Computed values

Crystal  Symmetry  Case  Method  Result
hexagonal Mn5Si3  P6_3/mcm  biaxially strained by +1% in the (0001) plane, cell otherwise fixed  r2SCAN  ⟨d_NN⟩ 2.302 Å; distance from manganese to the closest atom in its first coordination shell 2.264 Å; longest Mn–neighbour distance in the first coordination sphere 2.855 Å
orthorhombic GaAl5As6  Pmm2  biaxially strained by +2.4% in the (001) plane, cell otherwise fixed  PBEsol  ⟨d_NN⟩ 2.498 Å; distance from aluminum to the closest atom in its first coordination shell 2.496 Å; longest Al–neighbour distance in the first coordination sphere 2.501 Å
Zn6STe5  P3m1  +3% biaxial strain in the (10-10) plane, other dimensions held  HSE06  ⟨d_NN⟩ 2.611 Å; distance from zinc to the closest atom in its first coordination shell 2.397 Å; longest Zn–neighbour distance in the first coordination sphere 2.730 Å
Sc3Ni2Ag  P4/mmm  +2.4% biaxial strain in the (100) plane, other dimensions held  r2SCAN  ⟨d_NN⟩ 2.809 Å; distance from silver to the closest atom in its first coordination shell 3.037 Å; longest Ag–neighbour distance in the first coordination sphere 3.536 Å
indium β-alumina (InAl11O17)  -  biaxially strained by +2% in the (10-10) plane, cell otherwise fixed  r2SCAN  ⟨d_NN⟩ 1.848 Å; distance from aluminum to the closest atom in its first coordination shell 1.748 Å; longest Al–neighbour distance in the first coordination sphere 2.082 Å
Pt2Se3  R-3m  -3% biaxial strain in the (0001) plane, other dimensions held  r²SCAN+D3(BJ)  ⟨d_NN⟩ 2.455 Å; distance from selenium to the closest atom in its first coordination shell 2.411 Å; longest Se–neighbour distance in the first coordination sphere 2.492 Å
orthorhombic MoO3 (molybdic anhydride)  Cmcm  +1% strain along [010], no Poisson relaxation  r²SCAN+rVV10  ⟨d_NN⟩ 1.793 Å; distance from molybdenum to the closest atom in its first coordination shell 1.669 Å; longest Mo–neighbour distance in the first coordination sphere 1.669 Å
tetragonal CeSi2 (cerium disilicide)  I4_1/amd  with the lattice vectors of PuSi2  PBEsol  ⟨d_NN⟩ 2.537 Å; Ce-site bond length averaged over the 12 nearest neighbours 3.030 Å